- SiO2(101) surface in the α-cristobalite phase with a silanol number of 4.9 OH/nm² (single silanols), etch step (*O)3TiF + HF(g) → (*O)2TiF2···*OH (HF adding across the Ti-O back bond; Ti in place of the reacting Si atom), supercell cross-section 1.63 nm²: transition-state theory on r2SCAN+rVV10 (remark: this method missed its lab check on barriers) log10 of the rate of crossing the barrier in s⁻¹ (from the gas at 1 Torr, per free site, 250 °C) 4.5, log10 of the rate of crossing the barrier in s⁻¹ (from the gas at 1 Torr, per free site, 600 °C) 3.8, log10 of the rate constant of crossing the barrier in s⁻¹ (from the adsorbed state, 25 °C) 8.5, log10 of the rate constant of crossing the barrier in s⁻¹ (from the adsorbed state, 250 °C) 10.4, log10 of the rate constant of crossing the barrier in s⁻¹ (from the adsorbed state, 600 °C) 11.4
- clean Si(001)-(2×1) with a subsurface P atom under the reaction site, reaction SiH4(g) → SiH3* + H* (dissociative adsorption) at the two atoms of one dimer (bare Si and bare Si), periodic surface cell, 2.36 nm²: transition-state theory on RPBE//r2SCAN+rVV10 (remark: r2SCAN+rVV10 missed its lab check on barriers) log10 of the rate of crossing the barrier in s⁻¹ (from the gas at 1 Torr, per free site, 400 °C) -0.7, log10 of the rate of crossing the barrier in s⁻¹ (from the gas at 1 Torr, per free site, 600 °C) 0.1, log10 of the rate of crossing the barrier in s⁻¹ (from the gas at 1 Torr, per free site, 800 °C) 0.7, log10 of the rate of crossing the barrier in s⁻¹ (from the gas at 1 Torr, per free site, 1000 °C) 1.1
- Cl-terminated Si(001)-(2×1) under −3.0% biaxial strain, reaction H2(g) + Cl* → H* + HCl(g) (exchange with a surface group; the two bonds swap partners) at a surface Si atom, periodic surface cell, 2.22 nm²: transition-state theory on ωB97M-V//r2SCAN+rVV10 with a CCSD(T) cluster correction (remark: not checked against measurements) log10 of the rate of crossing the barrier in s⁻¹ (from the gas at 1 Torr, per free site, 400 °C) -13.9, log10 of the rate of crossing the barrier in s⁻¹ (from the gas at 1 Torr, per free site, 600 °C) -9.7, log10 of the rate of crossing the barrier in s⁻¹ (from the gas at 1 Torr, per free site, 800 °C) -7.1, log10 of the rate of crossing the barrier in s⁻¹ (from the gas at 1 Torr, per free site, 1000 °C) -5.3
- Si0.5Ge0.5(100) 2×1 with a single Cl bonded to each dimer atom, etch step (*Si)2GeCl2 + Cl2(g) → (*Si)GeCl3 + *SiCl (Cl2 breaking the Ge-Si back bond; once the site has reacted with 1 Cl2), site with one Ge atom initially bonded to two Cl (2.14, 2.24 Å) and two Si (2.37, 2.46 Å), 1.22 nm² surface cell: transition-state theory on rev-vdW-DF2//r2SCAN+rVV10 (remark: r2SCAN+rVV10 missed its lab check on barriers; a lower path may exist; includes the strain of a crowded layer; one random arrangement of the alloy) log10 of the rate of crossing the barrier in s⁻¹ (from the gas at 1 Torr, per free site, 25 °C) -4.0, log10 of the rate of crossing the barrier in s⁻¹ (from the gas at 1 Torr, per free site, 250 °C) -1.3, log10 of the rate of crossing the barrier in s⁻¹ (from the gas at 1 Torr, per free site, 600 °C) 0.2, log10 of the rate constant of crossing the barrier in s⁻¹ (from the adsorbed state, 25 °C) 2.9, log10 of the rate constant of crossing the barrier in s⁻¹ (from the adsorbed state, 250 °C) 6.6
- otherwise H-covered Ge(110), reaction SiH2I2(g) → SiH2I* + I* (dissociative adsorption) at two bonded surface atoms (bare Ge and bare Ge), 1.36 nm² cell: transition-state theory on RPBE//r2SCAN+rVV10 (remark: r2SCAN+rVV10 missed its lab check on barriers) log10 of the rate of crossing the barrier in s⁻¹ (from the gas at 1 Torr, per free site, 300 °C) -4.6, log10 of the rate of crossing the barrier in s⁻¹ (from the gas at 1 Torr, per free site, 400 °C) -3.9, log10 of the rate of crossing the barrier in s⁻¹ (from the gas at 1 Torr, per free site, 500 °C) -3.3
- clean GaAs(001)(2×4)-β2, reaction H2O(g) → OH* + H* (dissociative adsorption) at the two atoms of one dimer (bare As and bare As), dimer in the top layer, surface cell of 2.55 nm²: transition-state theory on RPBE//r2SCAN+rVV10 (remark: r2SCAN+rVV10 missed its lab check on barriers) log10 of the rate of crossing the barrier in s⁻¹ (from the gas at 1 Torr, per free site, 400 °C) -13.1, log10 of the rate of crossing the barrier in s⁻¹ (from the gas at 1 Torr, per free site, 550 °C) -10.1, log10 of the rate of crossing the barrier in s⁻¹ (from the gas at 1 Torr, per free site, 700 °C) -8.0, log10 of the rate constant of crossing the barrier in s⁻¹ (from the adsorbed state, 400 °C) -4.4
- β-Si3N4(0001) terminated with 6.0 NH2 and 6.0 NH groups per nm², reaction N-Hf(NH2)2(NMe2)* + NH3 → N-Hf(NH2)3* + HNMe2 (co-reactant's ligand exchange; following N-H* + Hf(NMe2)4 → N-Hf(NMe2)3* + HNMe2 and then N-Hf(NMe2)3* + NH3 → N-Hf(NH2)(NMe2)2* + HNMe2 and then N-Hf(NH2)(NMe2)2* + NH3 → N-Hf(NH2)2(NMe2)* + HNMe2; the grafted Hf is bonded to one N, one NH and one NH2 of the surface), periodic surface cell, 1.50 nm²: transition-state theory on ωB97M-V//r2SCAN+rVV10 (remark: r2SCAN+rVV10 missed its lab check on barriers; the products lie above the transition state) log10 of the rate of crossing the barrier in s⁻¹ (from the gas at 1 Torr, per free site, 100 °C) -2.0, log10 of the rate of crossing the barrier in s⁻¹ (from the gas at 1 Torr, per free site, 200 °C) -1.1, log10 of the rate of crossing the barrier in s⁻¹ (from the gas at 1 Torr, per free site, 300 °C) -0.6, log10 of the rate of crossing the barrier in s⁻¹ (from the gas at 1 Torr, per free site, 400 °C) -0.2, log10 of the rate constant of crossing the barrier in s⁻¹ (from the adsorbed state, 100 °C) 1.0, log10 of the rate constant of crossing the barrier in s⁻¹ (from the adsorbed state, 200 °C) 3.6
- clean (110)-oriented InP surface, reaction SiH4(g) → SiH3* + H* (dissociative adsorption; SiH3 goes to the P atom and H to the In atom) at two top atoms that surface each other across a trough (bare In and bare P), slab area 1.47 nm² per cell: transition-state theory on rev-vdW-DF2//r2SCAN+rVV10 (remark: r2SCAN+rVV10 missed its lab check on barriers) log10 of the rate of crossing the barrier in s⁻¹ (from the gas at 1 Torr, per free site, 400 °C) 1.0, log10 of the rate of crossing the barrier in s⁻¹ (from the gas at 1 Torr, per free site, 550 °C) 1.2, log10 of the rate of crossing the barrier in s⁻¹ (from the gas at 1 Torr, per free site, 700 °C) 1.4, log10 of the rate constant of crossing the barrier in s⁻¹ (from the adsorbed state, 400 °C) 7.7, log10 of the rate constant of crossing the barrier in s⁻¹ (from the adsorbed state, 550 °C) 8.2, log10 of the rate constant of crossing the barrier in s⁻¹ (from the adsorbed state, 700 °C) 8.6